First-principles data

BLYP run on ScNbN2 [P3m1, No. 156] (remark: doubtful: it includes the strain energy of another functional's geometry) finished: formation energy = -1.62 eV per atom
PBEsol run on ScSbS [P4/nmm, No. 129] finished: formation energy = -1.13 eV per atom
HSE06 run on SrLi2Pd [Cmcm, No. 63] finished: formation energy = -0.38 eV per atom
PBEsol run on Tl2GeBr3Cl2I [Cm, No. 8] finished: formation energy = -0.80 eV per atom